Computed values

fluorite-type platinum dialuminide was studied in DFT (PBEsol) (remark: not checked against measurements), where its ρλ at constant λ equals 8.15 ×10⁻¹⁶ Ω m².
BaAg5 (space group P6/mmm) was studied in DFT (r2SCAN) (remark: not checked against measurements), where its ρλ along the a axis at constant λ equals 21.0 ×10⁻¹⁶ Ω m², its ρλ along the c axis at constant λ equals 8.97 ×10⁻¹⁶ Ω m² and its orientation-averaged ρ₀λ figure of merit in the constant-mean-free-path approximation equals 14.5 ×10⁻¹⁶ Ω m².
Cu2Cd Laves phase (space group P6_3/mmc) was studied in TASK (remark: not checked against measurements), where its ρλ along the a axis at constant λ equals 8.92 ×10⁻¹⁶ Ω m², its ρλ along the c axis at constant λ equals 10.9 ×10⁻¹⁶ Ω m² and its orientation-averaged ρ₀λ figure of merit in the constant-mean-free-path approximation equals 9.50 ×10⁻¹⁶ Ω m².
Nb5Pd4As4 (space group I4/m) (cell and coordinates from the r²SCAN meta-GGA) was studied in LAK, where its ρλ along the a axis at constant λ equals 28.6 ×10⁻¹⁶ Ω m², its ρλ along the c axis at constant λ equals 21.5 ×10⁻¹⁶ Ω m² and its resistivity-mean free path product ρλ in the constant-λ approximation (from the orientationally averaged conductivity) equals 25.8 ×10⁻¹⁶ Ω m².
Pt2Si3 (space group P63/mmc) (r2SCAN structure) was studied in DFT (PBEsol), where its ρλ along the a axis at constant λ equals 11.5 ×10⁻¹⁶ Ω m², its ρλ along the c axis at constant λ equals 18.5 ×10⁻¹⁶ Ω m² and its resistivity-mean free path product ρλ in the constant-λ approximation (from the orientationally averaged conductivity) equals 13.2 ×10⁻¹⁶ Ω m².
Within DFT (r2SCAN), L12 LuPt3 (space group Pm-3m) (cell and coordinates from the r²SCAN meta-GGA) is found to have a ρλ at constant λ of 10.4 ×10⁻¹⁶ Ω m².
Within hybrid DFT (HSE06), nickel(II) telluride (NiTe) (space group R-3m) (cell and coordinates from the r²SCAN meta-GGA) (remark: without dispersion, so weakly bound layers or chains may lie too far apart) is found to have a ρλ along the a axis at constant λ of 10.2 ×10⁻¹⁶ Ω m², a ρλ along the c axis at constant λ of 15.8 ×10⁻¹⁶ Ω m² and a resistivity-mean free path product ρλ in the constant-λ approximation (from the orientationally averaged conductivity) of 11.5 ×10⁻¹⁶ Ω m².
Within RPBE, Ca2MgPd2 (space group Immm) (remark: not checked against measurements) is found to have a ρλ along the a axis at constant λ of 13.4 ×10⁻¹⁶ Ω m², a ρ₀λ product along b (constant mean free path approximation) of 14.3 ×10⁻¹⁶ Ω m², a ρλ along the c axis at constant λ of 17.8 ×10⁻¹⁶ Ω m² and an orientation-averaged ρ₀λ figure of merit in the constant-mean-free-path approximation of 14.9 ×10⁻¹⁶ Ω m².
Within DFT (PBEsol), Ta3Al2C (space group P4_132) (cell and coordinates from the r²SCAN meta-GGA) is found to have a ρλ at constant λ of 36.0 ×10⁻¹⁶ Ω m².
Within DFT (PBEsol), Pt2Al (space group Pnma) (r2SCAN-relaxed structure, b < a < c) is found to have a ρλ along the a axis at constant λ of 24.3 ×10⁻¹⁶ Ω m², a ρ₀λ product along b (constant mean free path approximation) of 14.9 ×10⁻¹⁶ Ω m², a ρλ along the c axis at constant λ of 12.4 ×10⁻¹⁶ Ω m² and a resistivity-mean free path product ρλ in the constant-λ approximation (from the orientationally averaged conductivity) of 15.8 ×10⁻¹⁶ Ω m².
Within r2SCAN + SOC, Ta3Ru5B2 (space group P4/mbm) (r2SCAN structure) is found to have a ρλ along the a axis at constant λ of 238 ×10⁻¹⁶ Ω m², a ρλ along the c axis at constant λ of 15.4 ×10⁻¹⁶ Ω m² and a resistivity-mean free path product ρλ in the constant-λ approximation (from the orientationally averaged conductivity) of 40.9 ×10⁻¹⁶ Ω m².
Within LAK, Ni5Ga3Sn2 (space group Cmcm) (r²SCAN geometry, a < c < b setting) is found to have a ρλ along the a axis at constant λ of 9.16 ×10⁻¹⁶ Ω m², a ρ₀λ product along b (constant mean free path approximation) of 15.8 ×10⁻¹⁶ Ω m², a ρλ along the c axis at constant λ of 19.2 ×10⁻¹⁶ Ω m² and a resistivity-mean free path product ρλ in the constant-λ approximation (from the orientationally averaged conductivity) of 13.4 ×10⁻¹⁶ Ω m².
Within LAK, MoAl5 (space group P6322) (r2SCAN structure) is found to have a ρλ along the a axis at constant λ of 23.7 ×10⁻¹⁶ Ω m², a ρλ along the c axis at constant λ of 28.7 ×10⁻¹⁶ Ω m² and a resistivity-mean free path product ρλ in the constant-λ approximation (from the orientationally averaged conductivity) of 25.2 ×10⁻¹⁶ Ω m².
Within LAK, B2 MgAu (space group Pm-3m) (cell and coordinates from the r²SCAN meta-GGA) is found to have a ρλ at constant λ of 8.78 ×10⁻¹⁶ Ω m².
BaIn2 (space group Imma) (r²SCAN geometry, a < b < c setting) was studied in DFT (r2SCAN), where its ρλ along the a axis at constant λ equals 43.4 ×10⁻¹⁶ Ω m², its ρ₀λ product along b (constant mean free path approximation) equals 84.5 ×10⁻¹⁶ Ω m², its ρλ along the c axis at constant λ equals 71.5 ×10⁻¹⁶ Ω m² and its resistivity-mean free path product ρλ in the constant-λ approximation (from the orientationally averaged conductivity) equals 61.4 ×10⁻¹⁶ Ω m².
Within hybrid DFT (HSE06), BaAg (space group Pnma) (structure optimized with r2SCAN, axes chosen so that a > c > b) is found to have a ρλ along the a axis at constant λ of 29.0 ×10⁻¹⁶ Ω m², a ρ₀λ product along b (constant mean free path approximation) of 24.0 ×10⁻¹⁶ Ω m², a ρλ along the c axis at constant λ of 31.0 ×10⁻¹⁶ Ω m² and a resistivity-mean free path product ρλ in the constant-λ approximation (from the orientationally averaged conductivity) of 27.7 ×10⁻¹⁶ Ω m².
LaOs4B4 (space group P42/n) (r2SCAN structure) was studied in DFT (r2SCAN), where its ρλ along the a axis at constant λ equals 23.4 ×10⁻¹⁶ Ω m², its ρλ along the c axis at constant λ equals 16.2 ×10⁻¹⁶ Ω m² and its resistivity-mean free path product ρλ in the constant-λ approximation (from the orientationally averaged conductivity) equals 20.4 ×10⁻¹⁶ Ω m².
Au2ScAl (space group Fm-3m) was studied in DFT (r2SCAN) (remark: not checked against measurements; the phonons aren't converged; the lattice has imaginary phonons at 295 K in one or more functionals), where its ρλ at constant λ equals 10.4 ×10⁻¹⁶ Ω m².
Within LAK, K2SnBi (space group Pbcm) (r²SCAN geometry, c < a < b setting) (remark: without dispersion, so weakly bound layers or chains may lie too far apart) is found to have a ρλ along the a axis at constant λ of 487 ×10⁻¹⁶ Ω m², a ρ₀λ product along b (constant mean free path approximation) of 312 ×10⁻¹⁶ Ω m², a ρλ along the c axis at constant λ of 30.7 ×10⁻¹⁶ Ω m² and a resistivity-mean free path product ρλ in the constant-λ approximation (from the orientationally averaged conductivity) of 79.3 ×10⁻¹⁶ Ω m².
SrHg2In2 (space group I4/mmm) (cell and coordinates from the r²SCAN meta-GGA) was studied in LAK, where its ρλ along the a axis at constant λ equals 13.5 ×10⁻¹⁶ Ω m², its ρλ along the c axis at constant λ equals 19.4 ×10⁻¹⁶ Ω m² and its resistivity-mean free path product ρλ in the constant-λ approximation (from the orientationally averaged conductivity) equals 15.1 ×10⁻¹⁶ Ω m².
Pt2CuIn (space group P4/mmm) was studied in r2SCAN (VASP) (remark: not checked against measurements), where its ρλ along the a axis at constant λ equals 19.0 ×10⁻¹⁶ Ω m², its ρλ along the c axis at constant λ equals 12.0 ×10⁻¹⁶ Ω m² and its orientation-averaged ρ₀λ figure of merit in the constant-mean-free-path approximation equals 15.9 ×10⁻¹⁶ Ω m².
Within hybrid DFT (HSE06), Sc2Ni2In (space group P4/mbm) (cell and coordinates from the r²SCAN meta-GGA) is found to have a ρλ along the a axis at constant λ of 37.0 ×10⁻¹⁶ Ω m², a ρλ along the c axis at constant λ of 11.7 ×10⁻¹⁶ Ω m² and a resistivity-mean free path product ρλ in the constant-λ approximation (from the orientationally averaged conductivity) of 21.5 ×10⁻¹⁶ Ω m².
Sr2Pd3P3 (space group Immm) (r²SCAN geometry, a < b < c setting) was studied in hybrid DFT (HSE06), where its ρλ along the a axis at constant λ equals 21.5 ×10⁻¹⁶ Ω m², its ρ₀λ product along b (constant mean free path approximation) equals 22.7 ×10⁻¹⁶ Ω m², its ρλ along the c axis at constant λ equals 81.8 ×10⁻¹⁶ Ω m² and its resistivity-mean free path product ρλ in the constant-λ approximation (from the orientationally averaged conductivity) equals 29.1 ×10⁻¹⁶ Ω m².
MgAg2Cd (space group Fm-3m) was studied in RPBE (remark: not checked against measurements), where its ρλ at constant λ equals 9.72 ×10⁻¹⁶ Ω m².
L12 VIr3 (cell and coordinates from the r²SCAN meta-GGA) was studied in LAK, where its ρλ at constant λ equals 11.1 ×10⁻¹⁶ Ω m².
Within hybrid DFT (HSE06), MoAs2 (space group C2/m) (r2SCAN structure, axes b < c < a) is found to have a resistivity-mean free path product ρλ in the constant-λ approximation (from the orientationally averaged conductivity) of 37.6 ×10⁻¹⁶ Ω m².
Within LAK, L12 VRh3 (cell and coordinates from the r²SCAN meta-GGA) is found to have a ρλ at constant λ of 9.41 ×10⁻¹⁶ Ω m².
Within RPBE, Li2AgSn (space group F-43m) (remark: not checked against measurements) is found to have a ρλ at constant λ of 12.7 ×10⁻¹⁶ Ω m².
Within RPBE, dinickel boride (Ni2B) (space group I4/mcm) (remark: not checked against measurements) is found to have a ρλ along the a axis at constant λ of 9.34 ×10⁻¹⁶ Ω m², a ρλ along the c axis at constant λ of 6.13 ×10⁻¹⁶ Ω m² and an orientation-averaged ρ₀λ figure of merit in the constant-mean-free-path approximation of 7.95 ×10⁻¹⁶ Ω m².
LiPtAl2 (space group Fm-3m) (cell and coordinates from the r²SCAN meta-GGA) was studied in r2SCAN + SOC, where its ρλ at constant λ equals 11.7 ×10⁻¹⁶ Ω m².
Within hybrid DFT (HSE06), RuSn2 (space group I4/mcm) (cell and coordinates from the r²SCAN meta-GGA) is found to have a ρλ along the a axis at constant λ of 10.2 ×10⁻¹⁶ Ω m², a ρλ along the c axis at constant λ of 13.3 ×10⁻¹⁶ Ω m² and a resistivity-mean free path product ρλ in the constant-λ approximation (from the orientationally averaged conductivity) of 11.0 ×10⁻¹⁶ Ω m².
Y3Os8B6 (space group Fmmm) (r2SCAN structure, axes a < b < c) was studied in DFT (PBEsol), where its ρλ along the a axis at constant λ equals 15.0 ×10⁻¹⁶ Ω m², its ρ₀λ product along b (constant mean free path approximation) equals 17.0 ×10⁻¹⁶ Ω m², its ρλ along the c axis at constant λ equals 15.1 ×10⁻¹⁶ Ω m² and its resistivity-mean free path product ρλ in the constant-λ approximation (from the orientationally averaged conductivity) equals 15.6 ×10⁻¹⁶ Ω m².